Simulation summary

Within r2SCAN, against HSE06's band edges, a substitutional P impurity (P_Ge) in diamond-cubic germanium (Fd-3m) is found to have an EC − ED for the P donor of 0.02 eV and a deepest defect level measured from the nearest band edge of 0.02 eV.